hydrogen interstitial (H_i) in a-In-Ga-Zn-O with In:Ga:Zn = 2:3:1, q = -1, d(H–In) = 1.86 Å, 1.96 Å, d_min(H···O) = 2.39 Å by r²SCAN (remark: a learned potential made the glass; this method's wavenumbers just missed their lab check) => highest harmonic wavenumber of H 1582 cm^-1, Bader charge of H -0.46 e
one H sitting in an O vacancy of amorphous In-Ga oxide having In:Ga = 2:1, H attached to both Ga (1.56 Å) and In (2.22 Å), 2.43 Å from the closest O, charge state q = -1 by r²SCAN (remark: a learned potential made the glass; this method's wavenumbers just missed their lab check) => highest harmonic wavenumber of H 1934 cm^-1, Bader charge of H -0.46 e